Relaxed structures from a DFT study of an ordered alloy with Ga on 1 of 16 Mo sites in Mo (Im-3m); neutral Mo15Ga cell of symmetry Pm-3m, in tension along [100]

They can include metastable forms, forms that only their symmetry keeps from distorting, and reference structures, such as a clean host or a free molecule. Many lattices were held, and may come from another functional.

The crystal with its guest (Mo15Ga), relaxed in r2SCAN with the lattice free:
{"group": "Pm-3m", "cell": {"a": 6.293}, "sites": [["Ga", "1a", 0, 0, 0], ["Mo", "1b", 0.5, 0.5, 0.5], ["Mo", "3c", 0, 0.5, 0.5], ["Mo", "3d", 0, 0, 0.5], ["Mo", "8g", 0.2521, 0.2521, 0.2521]]}

The crystal with its guest (Mo15Ga), relaxed in r2SCAN with its tensile strain held at 1% and its other strains free:
{"group": "P4/mmm", "cell": {"a": 6.276, "c": 6.356}, "sites": [["Ga", "1a", 0, 0, 0], ["Mo", "1b", 0, 0, 0.5], ["Mo", "1c", 0.5, 0.5, 0], ["Mo", "1d", 0.5, 0.5, 0.5], ["Mo", "2e", 0, 0.5, 0.5], ["Mo", "2f", 0, 0.5, 0], ["Mo", "8r", 0.2521, 0.2521, 0.2524]]}

The crystal with its guest (Mo15Ga), relaxed in r2SCAN with its tensile strain held at 2.5% and its other strains free:
{"group": "P4/mmm", "cell": {"a": 6.25, "c": 6.45}, "sites": [["Ga", "1a", 0, 0, 0], ["Mo", "1b", 0, 0, 0.5], ["Mo", "1c", 0.5, 0.5, 0], ["Mo", "1d", 0.5, 0.5, 0.5], ["Mo", "2e", 0, 0.5, 0.5], ["Mo", "2f", 0, 0.5, 0], ["Mo", "8r", 0.252, 0.252, 0.2527]]}

The crystal with its guest (Mo15Ga), relaxed in r2SCAN with its tensile strain held at 5% and its other strains free:
{"group": "P4/mmm", "cell": {"a": 6.208, "c": 6.608}, "sites": [["Ga", "1a", 0, 0, 0], ["Mo", "1b", 0, 0, 0.5], ["Mo", "1c", 0.5, 0.5, 0], ["Mo", "1d", 0.5, 0.5, 0.5], ["Mo", "2e", 0, 0.5, 0.5], ["Mo", "2f", 0, 0.5, 0], ["Mo", "8r", 0.2518, 0.2518, 0.2533]]}

The crystal with its guest (Mo15Ga), relaxed in r2SCAN with its tensile strain held at 7.5% and its other strains free:
{"group": "P4/mmm", "cell": {"a": 6.164, "c": 6.765}, "sites": [["Ga", "1a", 0, 0, 0], ["Mo", "1b", 0, 0, 0.5], ["Mo", "1c", 0.5, 0.5, 0], ["Mo", "1d", 0.5, 0.5, 0.5], ["Mo", "2e", 0, 0.5, 0.5], ["Mo", "2f", 0, 0.5, 0], ["Mo", "8r", 0.2515, 0.2515, 0.2539]]}

The crystal with its guest (Mo15Ga), relaxed in r2SCAN with its tensile strain held at 10% and its other strains free:
{"group": "P4/mmm", "cell": {"a": 6.119, "c": 6.922}, "sites": [["Ga", "1a", 0, 0, 0], ["Mo", "1b", 0, 0, 0.5], ["Mo", "1c", 0.5, 0.5, 0], ["Mo", "1d", 0.5, 0.5, 0.5], ["Mo", "2e", 0, 0.5, 0.5], ["Mo", "2f", 0, 0.5, 0], ["Mo", "8r", 0.2511, 0.2511, 0.2544]]}

The crystal with its guest (Mo15Ga), relaxed in r2SCAN with its tensile strain held at 15% and its other strains free:
{"group": "P4/mmm", "cell": {"a": 6.007, "c": 7.237}, "sites": [["Ga", "1a", 0, 0, 0], ["Mo", "1b", 0, 0, 0.5], ["Mo", "1c", 0.5, 0.5, 0], ["Mo", "1d", 0.5, 0.5, 0.5], ["Mo", "2e", 0, 0.5, 0.5], ["Mo", "2f", 0, 0.5, 0], ["Mo", "8r", 0.2497, 0.2497, 0.2558]]}

The crystal with its guest (Mo15Ga), relaxed in r2SCAN with its tensile strain held at 17.5% and its other strains free:
{"group": "P4/mmm", "cell": {"a": 5.936, "c": 7.394}, "sites": [["Ga", "1a", 0, 0, 0], ["Mo", "1b", 0, 0, 0.5], ["Mo", "1c", 0.5, 0.5, 0], ["Mo", "1d", 0.5, 0.5, 0.5], ["Mo", "2e", 0, 0.5, 0.5], ["Mo", "2f", 0, 0.5, 0], ["Mo", "8r", 0.2497, 0.2497, 0.2535]]}

The crystal with its guest (Mo15Ga), relaxed in r2SCAN with its tensile strain held at 12.5% and its other strains free:
{"group": "P4/mmm", "cell": {"a": 6.066, "c": 7.08}, "sites": [["Ga", "1a", 0, 0, 0], ["Mo", "1b", 0, 0, 0.5], ["Mo", "1c", 0.5, 0.5, 0], ["Mo", "1d", 0.5, 0.5, 0.5], ["Mo", "2e", 0, 0.5, 0.5], ["Mo", "2f", 0, 0.5, 0], ["Mo", "8r", 0.2503, 0.2503, 0.2553]]}

The crystal with its guest (Mo15Ga), relaxed in PBEsol with the lattice free:
{"group": "Pm-3m", "cell": {"a": 6.252}, "sites": [["Ga", "1a", 0, 0, 0], ["Mo", "1b", 0.5, 0.5, 0.5], ["Mo", "3c", 0, 0.5, 0.5], ["Mo", "3d", 0, 0, 0.5], ["Mo", "8g", 0.2521, 0.2521, 0.2521]]}

The crystal with its guest (Mo15Ga), relaxed in PBEsol with its tensile strain held at 1% and its other strains free:
{"group": "P4/mmm", "cell": {"a": 6.234, "c": 6.315}, "sites": [["Ga", "1a", 0, 0, 0], ["Mo", "1b", 0, 0, 0.5], ["Mo", "1c", 0.5, 0.5, 0], ["Mo", "1d", 0.5, 0.5, 0.5], ["Mo", "2e", 0, 0.5, 0.5], ["Mo", "2f", 0, 0.5, 0], ["Mo", "8r", 0.252, 0.252, 0.2523]]}

The crystal with its guest (Mo15Ga), relaxed in PBEsol with its tensile strain held at 2.5% and its other strains free:
{"group": "P4/mmm", "cell": {"a": 6.207, "c": 6.409}, "sites": [["Ga", "1a", 0, 0, 0], ["Mo", "1b", 0, 0, 0.5], ["Mo", "1c", 0.5, 0.5, 0], ["Mo", "1d", 0.5, 0.5, 0.5], ["Mo", "2e", 0, 0.5, 0.5], ["Mo", "2f", 0, 0.5, 0], ["Mo", "8r", 0.2519, 0.2519, 0.2526]]}

The crystal with its guest (Mo15Ga), relaxed in PBEsol with its tensile strain held at 5% and its other strains free:
{"group": "P4/mmm", "cell": {"a": 6.164, "c": 6.565}, "sites": [["Ga", "1a", 0, 0, 0], ["Mo", "1b", 0, 0, 0.5], ["Mo", "1c", 0.5, 0.5, 0], ["Mo", "1d", 0.5, 0.5, 0.5], ["Mo", "2e", 0, 0.5, 0.5], ["Mo", "2f", 0, 0.5, 0], ["Mo", "8r", 0.2517, 0.2517, 0.2532]]}

The crystal with its guest (Mo15Ga), relaxed in PBEsol with its tensile strain held at 7.5% and its other strains free:
{"group": "P4/mmm", "cell": {"a": 6.121, "c": 6.721}, "sites": [["Ga", "1a", 0, 0, 0], ["Mo", "1b", 0, 0, 0.5], ["Mo", "1c", 0.5, 0.5, 0], ["Mo", "1d", 0.5, 0.5, 0.5], ["Mo", "2e", 0, 0.5, 0.5], ["Mo", "2f", 0, 0.5, 0], ["Mo", "8r", 0.2514, 0.2514, 0.2537]]}

The crystal with its guest (Mo15Ga), relaxed in PBEsol with its tensile strain held at 10% and its other strains free:
{"group": "P4/mmm", "cell": {"a": 6.072, "c": 6.877}, "sites": [["Ga", "1a", 0, 0, 0], ["Mo", "1b", 0, 0, 0.5], ["Mo", "1c", 0.5, 0.5, 0], ["Mo", "1d", 0.5, 0.5, 0.5], ["Mo", "2e", 0, 0.5, 0.5], ["Mo", "2f", 0, 0.5, 0], ["Mo", "8r", 0.2509, 0.2509, 0.2543]]}

The crystal with its guest (Mo15Ga), relaxed in PBEsol with its tensile strain held at 15% and its other strains free:
{"group": "P4/mmm", "cell": {"a": 5.957, "c": 7.19}, "sites": [["Ga", "1a", 0, 0, 0], ["Mo", "1b", 0, 0, 0.5], ["Mo", "1c", 0.5, 0.5, 0], ["Mo", "1d", 0.5, 0.5, 0.5], ["Mo", "2e", 0, 0.5, 0.5], ["Mo", "2f", 0, 0.5, 0], ["Mo", "8r", 0.2498, 0.2498, 0.2551]]}

The crystal with its guest (Mo15Ga), relaxed in PBEsol with its tensile strain held at 13.75% and its other strains free:
{"group": "P4/mmm", "cell": {"a": 5.988, "c": 7.112}, "sites": [["Ga", "1a", 0, 0, 0], ["Mo", "1b", 0, 0, 0.5], ["Mo", "1c", 0.5, 0.5, 0], ["Mo", "1d", 0.5, 0.5, 0.5], ["Mo", "2e", 0, 0.5, 0.5], ["Mo", "2f", 0, 0.5, 0], ["Mo", "8r", 0.2499, 0.2499, 0.2552]]}

The crystal with its guest (Mo15Ga), relaxed in PBEsol with its tensile strain held at 12.5% and its other strains free:
{"group": "P4/mmm", "cell": {"a": 6.018, "c": 7.034}, "sites": [["Ga", "1a", 0, 0, 0], ["Mo", "1b", 0, 0, 0.5], ["Mo", "1c", 0.5, 0.5, 0], ["Mo", "1d", 0.5, 0.5, 0.5], ["Mo", "2e", 0, 0.5, 0.5], ["Mo", "2f", 0, 0.5, 0], ["Mo", "8r", 0.2502, 0.2502, 0.2549]]}

The crystal with its guest (Mo15Ga), relaxed in RPBE with the lattice free:
{"group": "Pm-3m", "cell": {"a": 6.345}, "sites": [["Ga", "1a", 0, 0, 0], ["Mo", "1b", 0.5, 0.5, 0.5], ["Mo", "3c", 0, 0.5, 0.5], ["Mo", "3d", 0, 0, 0.5], ["Mo", "8g", 0.2523, 0.2523, 0.2523]]}

The crystal with its guest (Mo15Ga), relaxed in RPBE with its tensile strain held at 1% and its other strains free:
{"group": "P4/mmm", "cell": {"a": 6.327, "c": 6.409}, "sites": [["Ga", "1a", 0, 0, 0], ["Mo", "1b", 0, 0, 0.5], ["Mo", "1c", 0.5, 0.5, 0], ["Mo", "1d", 0.5, 0.5, 0.5], ["Mo", "2e", 0, 0.5, 0.5], ["Mo", "2f", 0, 0.5, 0], ["Mo", "8r", 0.2523, 0.2523, 0.2525]]}

The crystal with its guest (Mo15Ga), relaxed in RPBE with its tensile strain held at 2.5% and its other strains free:
{"group": "P4/mmm", "cell": {"a": 6.3, "c": 6.504}, "sites": [["Ga", "1a", 0, 0, 0], ["Mo", "1b", 0, 0, 0.5], ["Mo", "1c", 0.5, 0.5, 0], ["Mo", "1d", 0.5, 0.5, 0.5], ["Mo", "2e", 0, 0.5, 0.5], ["Mo", "2f", 0, 0.5, 0], ["Mo", "8r", 0.2522, 0.2522, 0.2529]]}

The crystal with its guest (Mo15Ga), relaxed in RPBE with its tensile strain held at 5% and its other strains free:
{"group": "P4/mmm", "cell": {"a": 6.258, "c": 6.662}, "sites": [["Ga", "1a", 0, 0, 0], ["Mo", "1b", 0, 0, 0.5], ["Mo", "1c", 0.5, 0.5, 0], ["Mo", "1d", 0.5, 0.5, 0.5], ["Mo", "2e", 0, 0.5, 0.5], ["Mo", "2f", 0, 0.5, 0], ["Mo", "8r", 0.2519, 0.2519, 0.2535]]}

The crystal with its guest (Mo15Ga), relaxed in RPBE with its tensile strain held at 7.5% and its other strains free:
{"group": "P4/mmm", "cell": {"a": 6.214, "c": 6.821}, "sites": [["Ga", "1a", 0, 0, 0], ["Mo", "1b", 0, 0, 0.5], ["Mo", "1c", 0.5, 0.5, 0], ["Mo", "1d", 0.5, 0.5, 0.5], ["Mo", "2e", 0, 0.5, 0.5], ["Mo", "2f", 0, 0.5, 0], ["Mo", "8r", 0.2516, 0.2516, 0.2542]]}

The crystal with its guest (Mo15Ga), relaxed in RPBE with its tensile strain held at 10% and its other strains free:
{"group": "P4/mmm", "cell": {"a": 6.166, "c": 6.98}, "sites": [["Ga", "1a", 0, 0, 0], ["Mo", "1b", 0, 0, 0.5], ["Mo", "1c", 0.5, 0.5, 0], ["Mo", "1d", 0.5, 0.5, 0.5], ["Mo", "2e", 0, 0.5, 0.5], ["Mo", "2f", 0, 0.5, 0], ["Mo", "8r", 0.2511, 0.2511, 0.2548]]}

The crystal with its guest (Mo15Ga), relaxed in RPBE with its tensile strain held at 15% and its other strains free:
{"group": "P4/mmm", "cell": {"a": 6.052, "c": 7.297}, "sites": [["Ga", "1a", 0, 0, 0], ["Mo", "1b", 0, 0, 0.5], ["Mo", "1c", 0.5, 0.5, 0], ["Mo", "1d", 0.5, 0.5, 0.5], ["Mo", "2e", 0, 0.5, 0.5], ["Mo", "2f", 0, 0.5, 0], ["Mo", "8r", 0.2498, 0.2498, 0.2564]]}

The crystal with its guest (Mo15Ga), relaxed in RPBE with its tensile strain held at 12.5% and its other strains free:
{"group": "P4/mmm", "cell": {"a": 6.112, "c": 7.138}, "sites": [["Ga", "1a", 0, 0, 0], ["Mo", "1b", 0, 0, 0.5], ["Mo", "1c", 0.5, 0.5, 0], ["Mo", "1d", 0.5, 0.5, 0.5], ["Mo", "2e", 0, 0.5, 0.5], ["Mo", "2f", 0, 0.5, 0], ["Mo", "8r", 0.2504, 0.2504, 0.2557]]}
